Co1 Ir2 La8 Ni1 (Cmmm, #65) was studied in r2SCAN, where its ΔEf equals -0.4 eV per atom.
Rb2RaU2O7 (I4/mmm) was studied in r²SCAN+U shifted to the HSE06 gap, where its n⊥c (λ = 589 nm) equals 1.94 and its refractive index along the c axis at 589 nm equals 1.99.
Within r²SCAN+rVV10, Al1 Ge1 Te1 (R-3m, #166) is found to have an electron mass m* in the basal (ab) plane of 0.070 m₀ and an electron effective mass along [001] of 0.56 m₀.
Within r²SCAN+rVV10, C26H32F2S2 (P-1, #2) is found to have a volume per atom of 9 Å3/atom.